formula & space group & method & energy at which direct absorption first reaches 1 per micrometre [eV] & computed onset–gap separation (E_onset − E_gap) [eV] & energy at which direct absorption first reaches 10 per micrometre [eV] & α at 589 nm (direct transitions only) [per μm] & theoretical maximum power conversion efficiency of a 0.5 μm thick solar cell from direct absorption [%] \\
\hline
RbTl(SeO₄)₂ & R3̄ & r2SCAN shifted to the HSE06 gap & 4.38 & 0.57 & 4.88 & 0.00 & 0.0 \\
ZnCoGeO₄ & P4₁22 & r2SCAN+U shifted to the HSE06 gap & 4.29 & 0.85 & 4.94 & 0.00 & 0.0 \\
K₂Rh₂GeO₆ & C2/m & r2SCAN shifted to the HSE06 gap & 3.93 & 0.05 & 4.32 & 0.00 & 0.1 \\
C8H18BrLiN2O4 & Fdd2 & r2SCAN+rVV10 shifted to the HSE06 gap & 5.93 & 0.05 & 6.21 & 0.00 & 0.0 \\
Yb(BH₄)₂ & P4₂/m & r2SCAN shifted to the HSE06 gap + spin-orbit coupling & 2.91 & 0.05 & 3.10 & 0.00 & 5.6 \\
Ba₂Ta₂S₇ & C2/m & r2SCAN+rVV10 shifted to the HSE06 gap & 3.03 & 0.27 & 3.14 & 0.00 & 4.1 \\
K2AcReN4 & I-4 & r2SCAN shifted to the HSE06 gap & 3.03 & 0.27 & 3.30 & 0.00 & 4.4 \\
RbKNpBr6 & P-31c & r2SCAN+rVV10 shifted to the HSE06 gap & 3.18 & 0.10 & 3.79 & 0.00 & 1.3 \\
Cs2S2O8 & P21/c & r2SCAN shifted to the HSE06 gap & 6.31 & 0.04 & 7.35 & 0.00 & 0.0 \\
Cu₃Mo₂O₉ & P1̄ & r2SCAN shifted to the HSE06 gap & 3.49 & 0.02 & 3.66 & 0.00 & 1.3 \\
MgSnTeO6 & P321 & r2SCAN shifted to the HSE06 gap & 4.38 & 0.31 & 5.35 & 0.00 & 0.0 \\
FrYS2 & P63/mmc & r2SCAN+rVV10 shifted to the HSE06 gap & 3.55 & 0.53 & 3.74 & 0.00 & 0.9 \\
spinel CdMn₂O₄ & - & r2SCAN+U shifted to the HSE06 gap & 2.98 & 0.11 & 4.56 & 0.00 & 4.5 \\
Ba₃Mn₂HfO₉ & P6₃/mmc & r2SCAN+U shifted to the HSE06 gap & 4.06 & 0.13 & 4.18 & 0.00 & 0.0 \\
LuCl₃ & C2/m & r2SCAN+rVV10 shifted to the HSE06 gap & 6.56 & 0.40 & 6.78 & 0.00 & 0.0 \\
KCa2BiCl8 & P2/m & r2SCAN+rVV10 shifted to the HSE06 gap & 4.60 & 0.00 & 4.86 & 0.00 & 0.0 \\
AgMgPO4 & I-4 & r2SCAN shifted to the HSE06 gap & 4.98 & 0.83 & 7.45 & 0.00 & 0.0 \\
C₁₄H₂₀N₂O₁₀ & P1̄ & r2SCAN+rVV10 shifted to the HSE06 gap & 3.75 & 0.02 & 3.84 & 0.00 & 0.4 \\
FeH2C8O8F12 & P-1 & r2SCAN+U+rVV10 shifted to the HSE06 gap & 3.93 & 0.02 & 3.98 & 0.00 & 0.1 \\
Fr4NaCl5 & R-3m & r2SCAN+rVV10 shifted to the HSE06 gap & 5.61 & 0.18 & 6.44 & 0.00 & 0.0 \\
Rb₂Tl₂SnBr₆ & C2/m & r2SCAN+rVV10 shifted to the HSE06 gap & 3.28 & 0.08 & 3.59 & 0.00 & 2.3 \\
NaTl₂Al₃F₁₂ & R3̄m & r2SCAN shifted to the HSE06 gap & 6.97 & 0.02 & 6.98 & 0.00 & 0.0 \\
Tl3UF8 & I4/mmm & r2SCAN+U shifted to the HSE06 gap & 3.03 & 0.10 & 4.05 & 0.00 & 1.8 \\
Tl₂SrMgCl₆ & R3̄ & r2SCAN+rVV10 shifted to the HSE06 gap & 5.28 & 0.02 & 5.39 & 0.00 & 0.0 \\